DFT results

Calculations on SrW5Si3 [Pmma, No. 51] with r2SCAN yield a volume of 17.8 Å³/atom. With r2SCAN+rVV10, we obtain for CuGaGeP3 [C2, No. 5] a volume of 18.7 Å³/atom. With r2SCAN+rVV10, we obtain for Ac2Zn3P4 [Pmn21, No. 31] (no spin) a volume of 21.8 Å³/atom. With r2SCAN+rVV10, we obtain for Ir2WTe6 [C2/c, No. 15] a volume of 26.5 Å³/atom. Calculations on CsNiO2 [Fd-3m] with r2SCAN+U yield a volume of 18.3 Å³/atom. With r2SCAN, we obtain for AuGe2BO6 [P-1, No. 2] a volume of 11.2 Å³/atom. With r2SCAN+rVV10, we obtain for ZnGa2SiS6 [P2, No. 3] (no spin) a volume of 20.8 Å³/atom. With PBEsol, we obtain for FeRhAl2 [P4/mmm, No. 123] a volume of 12.3 Å³/atom.